DFT results

the reaction Al(N(CH3)2)2(CH3)* → Al(N(CH3)2)2* + CH3* on Al-terminated γ-TiAl(110)
functional: RPBE//rev-vdW-DF2
remark: the saddle has no imaginary mode on a rigid slab
forward barrier Ea,fwd, referenced to the adsorbed reactant: 0.76 eV
ETS relative to the gas-phase reactant: -0.46 eV